(100)-oriented rutile VO2 surface, 9.2-Å-thick slab
functional: DFT (LDA)
electronic DOS in a window of about ±0.2 eV centered on the Fermi energy: 0.434 states/eV per atom
spin polarization P close to the Fermi level: 86.51 %
largest local magnetic moment (spin contribution): 1.490 μB

rhombohedral TlGaSeTe (R3m, No. 160)
functional: PBE+D3(BJ)
remark: doubtful
electronic DOS in a window of about ±0.2 eV centered on the Fermi energy: 0.094 states/eV per atom

CaMgSi, (11-20) slab, thickness ≈ 9 Å, indices referred to the ordered cell, Ag substituted for the outermost Mg
functional: DFT-PBEsol
electronic DOS in a window of about ±0.2 eV centered on the Fermi energy: 0.429 states/eV per atom

2H-TaS2, freestanding sheet, 1 monolayer
functional: MS2
electronic DOS in a window of about ±0.2 eV centered on the Fermi energy: 0.743 states/eV per atom

Cu, (111) slab, around 10 Å in thickness
functional: DFT-r2SCAN
electronic DOS in a window of about ±0.2 eV centered on the Fermi energy: 0.299 states/eV per atom

AuCu, (110) film, about 10 Å thick, with Ir for the outermost Au
functional: DFT-PBE
remark: doubtful
electronic DOS in a window of about ±0.2 eV centered on the Fermi energy: 0.845 states/eV per atom

(100)-oriented ε-Ti2N surface, 5.0-Å-thick slab
functional: DFT-PBE
electronic DOS in a window of about ±0.2 eV centered on the Fermi energy: 1.526 states/eV per atom

(001)-oriented rocksalt TaC surface, 9.0-Å-thick slab
functional: DFT-PBE
electronic DOS in a window of about ±0.2 eV centered on the Fermi energy: 0.307 states/eV per atom